Calculated properties

With PET-OMat-S (machine-learned potential), we obtain for Ca₄CuZn (P4/mmm, #123) a bulk modulus B_0 of 25 GPa.